Simulation summary

LiCaBi in Pnma, orthorhombic was studied in DFT (r2SCAN), where its energy cost of the most favourable interchange of two atoms of different species equals 1.13 eV.

Within DFT (r2SCAN), UMn2Si2 in I4/mmm is found to have an energy cost of the most favourable interchange of two atoms of different species of 2.43 eV.

Within r²SCAN+rVV10, Pd2TlTe in P-6m2 (elements: metals) is found to have an energy cost of the most favourable interchange of two atoms of different species of -0.41 eV.

Within hybrid DFT (HSE06), aeschynite-type CaTa2O6 (elements: metals) is found to have an energy cost of the most favourable interchange of two atoms of different species of 3.93 eV.

Ni2GeO4 in Fd-3m, cubic was studied in r²SCAN+U, where its energy cost of the most favourable interchange of two atoms of different species equals 2.69 eV.

Ca3TlBi2 in Immm, orthorhombic was studied in r²SCAN+rVV10, where its energy cost of the most favourable interchange of two atoms of different species equals 1.06 eV.

AgSb2Te4 in R-3m, rhombohedral was studied in r²SCAN+rVV10, where its energy cost of the most favourable interchange of two atoms of different species equals 0.64 eV.

D023 HfAl3 was studied in DFT (r2SCAN), where its energy cost of the most favourable interchange of two atoms of different species equals 2.25 eV.

NaBiTe2 in R-3m, rhombohedral was studied in DFT (r2SCAN), where its energy cost of the most favourable interchange of two atoms of different species equals 0.78 eV.

Within DFT (r2SCAN), Y5AuTe4 in P-1, triclinic (elements: metals) is found to have an energy cost of the most favourable interchange of two atoms of different species of 0.74 eV.

Fe4CoB2P in I4/mcm, tetragonal was studied in DFT (r2SCAN), where its energy cost of the most favourable interchange of two atoms of different species equals -0.30 eV.

PaMnSi2 in Cmcm, orthorhombic (elements: metals) was studied in DFT (r2SCAN), where its energy cost of the most favourable interchange of two atoms of different species equals 1.26 eV.

Within DFT (r2SCAN), Cs2Ag2TiS4 in P42/mcm, tetragonal is found to have an energy cost of the most favourable interchange of two atoms of different species of 2.10 eV.

Within DFT (r2SCAN), FeSi-type RuSi is found to have an energy cost of the most favourable interchange of two atoms of different species of 2.69 eV.

Within DFT (r2SCAN), ThAu2 in P6/mmm, hexagonal is found to have an energy cost of the most favourable interchange of two atoms of different species of 2.99 eV.

Fe5Al3B2 in P4/mbm, tetragonal was studied in DFT (r2SCAN), where its energy cost of the most favourable interchange of two atoms of different species equals 0.98 eV.

Within r²SCAN+rVV10, Ga2BiP in I-42d is found to have an energy cost of the most favourable interchange of two atoms of different species of 1.36 eV.

Ba3GaN3 in P63/m was studied in DFT (r2SCAN), where its energy cost of the most favourable interchange of two atoms of different species equals 3.41 eV.

Within DFT (r2SCAN), schreibersite (Fe2NiP) is found to have an energy cost of the most favourable interchange of two atoms of different species of -0.16 eV.

Within DFT (r2SCAN), τ-boride V2Co21B6 is found to have an energy cost of the most favourable interchange of two atoms of different species of 0.61 eV.

Within DFT (r2SCAN), Cu2MgSiSeS3 in Cm, monoclinic is found to have an energy cost of the most favourable interchange of two atoms of different species of 0.39 eV.

ScMn2 in Cmcm, orthorhombic was studied in DFT (r2SCAN), where its energy cost of the most favourable interchange of two atoms of different species equals 1.48 eV.

Within DFT (r2SCAN), CaRu2B2 in I4/mmm (remark: another defect is cheaper) is found to have an energy cost of the most favourable interchange of two atoms of different species of 4.21 eV.

ZnMn2Se4 in Fd-3m was studied in DFT (r2SCAN), where its energy cost of the most favourable interchange of two atoms of different species equals 0.66 eV.

ScInTe3 in Cmc21, orthorhombic was studied in DFT (r2SCAN), where its energy cost of the most favourable interchange of two atoms of different species equals 1.00 eV.

VNi15Al4 in P4/m, tetragonal (elements: metals) was studied in DFT (r2SCAN), where its energy cost of the most favourable interchange of two atoms of different species equals 0.20 eV.

Within DFT (r2SCAN), CoSb3 in Im-3 is found to have an energy cost of the most favourable interchange of two atoms of different species of 5.25 eV.

Within DFT (r2SCAN), Tb3NiSi2 in Pnma, orthorhombic is found to have an energy cost of the most favourable interchange of two atoms of different species of 1.27 eV.

Within DFT (r2SCAN), Ni6CuAl in Fm-3m (elements: metals) is found to have an energy cost of the most favourable interchange of two atoms of different species of -0.27 eV.

Within DFT (r2SCAN), LiY3Al2 in P-3m1, trigonal is found to have an energy cost of the most favourable interchange of two atoms of different species of -0.20 eV.

Within DFT (r2SCAN), Ba2HoAsO6 in Fm-3m is found to have an energy cost of the most favourable interchange of two atoms of different species of 3.13 eV.

Within DFT (r2SCAN), AgInSeS in I212121, orthorhombic is found to have an energy cost of the most favourable interchange of two atoms of different species of 1.10 eV.